DFT results

We ran r²SCAN on Zn2In2Ga15 in R-3m, No. 166 and found that its avg. Bader charge (Zn) is 0.05 e, its avg. Bader charge (In) is 0.24 e and its avg. Bader charge (Ga) is -0.04 e. When Rb2Cu3ZnF12 in R-3m, No. 166 is calculated with r²SCAN, the avg. Bader charge (Rb) is 0.94 e, the avg. Bader charge (Cu) is 1.67 e, the avg. Bader charge (Zn) is 1.55 e and the avg. Bader charge (F) is -0.70 e. When Ba5Cd2Sb4O2 in C2/m, No. 12 is calculated with r2SCAN+rVV10, the avg. Bader charge (Ba) is 1.36 e, the avg. Bader charge (Cd) is 0.20 e, the avg. Bader charge (Sb) is -1.07 e and the avg. Bader charge (O) is -1.46 e. When RbBaVSe4 in P21/m is calculated with r2SCAN+rVV10, the avg. Bader charge (Rb) is 0.83 e, the avg. Bader charge (Ba) is 1.45 e, the avg. Bader charge (V) is 1.42 e and the avg. Bader charge (Se) is -0.93 e. When TaWMo in P3m1, No. 156 is calculated with r²SCAN, the avg. Bader charge (Ta) is 0.56 e, the avg. Bader charge (W) is -0.44 e and the avg. Bader charge (Mo) is -0.12 e. When KTiPSe5 in C2/m is calculated with r2SCAN+rVV10, the avg. Bader charge (K) is 0.84 e, the avg. Bader charge (Ti) is 1.72 e, the avg. Bader charge (P) is 0.50 e and the avg. Bader charge (Se) is -0.61 e. We ran r²SCAN on Ba2Au2HgH6 in C2/m, No. 12 and found that its avg. Bader charge (Ba) is 1.47 e, its avg. Bader charge (Au) is -0.34 e, its avg. Bader charge (Hg) is -0.11 e and its avg. Bader charge (H) is -0.36 e. We ran r2SCAN+rVV10 on K3AgSe2 in R-3c, No. 167 and found that its avg. Bader charge (K) is 0.79 e, its avg. Bader charge (Ag) is -0.01 e and its avg. Bader charge (Se) is -1.18 e.